Calculations on the aqueous reaction H2O + H10N6OSi4 (SMILES O[Si]12N[SiH]3N[SiH](N[SiH](N3)N1)N2) → H12N6O2Si4 (SMILES N[SiH]1N[SiH]2N[SiH](N1)N[Si](O)(O)N2) (in pure water, 1 M undissociated molecules, continuum solvation only) with LC-ωPBE-D3(BJ)/SMD//B3LYP-D4 (remark: checked against only a few measurements) yield a Gibbs free energy of reaction at 25 °C of -83.0 kJ/mol.